Computed values

Task: estimate the r2SCAN ΔSCF on r2SCAN+rVV10 geometries result for an O atom (bonded to C; one of 5 alike) of intact adsorbed Mo(CO)6 on InGaZnO<sub>4</sub> (amorphous, bare surface) (adsorbed at an areal density of 0.86/nm²) (remark: not checked against measurements; one small patch, and a learned potential made the glass).
Answer: core-level O 1s binding-energy shift (relative to O bonded to C in gaseous hexacarbonylmolybdenum) -0.13 eV, initial-state part of the O 1s shift (relative to O bonded to C in gaseous hexacarbonylmolybdenum) 0.77 eV and final-state (screening) part of the O 1s shift (relative to O bonded to C in gaseous hexacarbonylmolybdenum) -0.90 eV